DFT results

| Compound | Symmetry | Method | Result |
|---|---|---|---|
| trigonal CsInNpF6 | P312 | r2SCAN+U | saturation magnetic polarisation Js 0.16 T |
| trigonal PbInPuCl6 | P-31c | r2SCAN+U | saturation magnetic polarisation Js 0.19 T |
| triclinic C12H24Ca2CoN6O24 | P-1 | r2SCAN+U+rVV10 | saturation magnetic polarisation Js 0.054 T |
| La2Co5B4 | C2/m | r2SCAN meta-GGA | saturation magnetic polarisation Js 0.34 T; P(EF) -27 % |
| monoclinic MnUSe4 | P2/m | r2SCAN+rVV10 | saturation magnetic polarisation Js 0.38 T; P(EF) 100 % |
| rhombohedral Hf2CrCo3 | R-3m | r2SCAN meta-GGA | saturation magnetic polarisation Js 0.73 T; P(EF) 6 % |
| monoclinic Ba3Sr2Ir | C2/c | r2SCAN+rVV10 | saturation magnetic polarisation Js 0.009 T; P(EF) -10 % |
| hexagonal VMnP | P-62m | r2SCAN meta-GGA | saturation magnetic polarisation Js 0.24 T; P(EF) 9 % |